Simulation summary

rhombohedral LaAlO3 (R-3c) by HISS -> calculated largest eigenvalue gap in the neighborhood of the Fermi level 6.306 eV, calculated HOMO-LUMO gap 6.306 eV [experiment: band gap 5.6 eV (perovskite)]
MgCdS2 (P-4m2, No. 115) by GW (G0W0 from HSE06) -> calculated largest eigenvalue gap in the neighborhood of the Fermi level 3.673 eV, calculated HOMO-LUMO gap 3.673 eV
MgV2ZrO6 (R3, No. 146) by HSE06 (remark: doubtful) -> calculated largest eigenvalue gap in the neighborhood of the Fermi level 2.250 eV
CdGa4O7 (C2/c, No. 15), nickel-on-gallium substitution (site 2 of 2), site fraction 1/8 by LDA -> calculated largest eigenvalue gap in the neighborhood of the Fermi level 0.482 eV, calculated HOMO-LUMO gap 0.482 eV
AgAlO2 (P63/mmc), Se substituting for Al, 1 in 8 by PBEsol -> calculated largest eigenvalue gap in the neighborhood of the Fermi level 1.394 eV, calculated HOMO-LUMO gap 0.000 eV [experiment: undoped AgAlO2 (β, cristobalite type): band gap 2.95 eV]
zinc-blende BeSe (F-43m) by HSE06 -> calculated largest eigenvalue gap in the neighborhood of the Fermi level 3.525 eV, calculated HOMO-LUMO gap 3.525 eV [experiment: band gap 4.3 eV (adamantine, 300 K)]
Sr3Sn2O7 (Cmcm, No. 63) by DD-PBE0 -> calculated largest eigenvalue gap in the neighborhood of the Fermi level 4.983 eV, calculated HOMO-LUMO gap 4.983 eV
In7GaP8 (Cm, No. 8), sulfur-on-phosphorus substitution (site 5 of 8), site fraction 1/16 by HSE06 -> calculated largest eigenvalue gap in the neighborhood of the Fermi level 0.970 eV, calculated HOMO-LUMO gap 0.000 eV
wurtzite beryllium monoxide (P63mc, No. 186), rhodium-on-beryllium substitution, site fraction 1/18 by HSE06 -> calculated largest eigenvalue gap in the neighborhood of the Fermi level 3.467 eV, calculated HOMO-LUMO gap 3.467 eV, M_tot per cell 3 Bohr magnetons [experiment: undoped BeO (P63mc): band gap 10.4 eV]
CdZn3S3Te (R3m, No. 160) by AK13 -> calculated largest eigenvalue gap in the neighborhood of the Fermi level 2.427 eV, calculated HOMO-LUMO gap 2.427 eV
Fr3IrF6 (Fm-3m, No. 225), neutral native iridium interstitial, 30-atom host supercell by RS-DDH (remark: doubtful) -> calculated largest eigenvalue gap in the neighborhood of the Fermi level 3.790 eV
Cd4Se3Te (P-4m2, No. 115) by vdW-DF-cx -> calculated largest eigenvalue gap in the neighborhood of the Fermi level 0.487 eV, calculated HOMO-LUMO gap 0.487 eV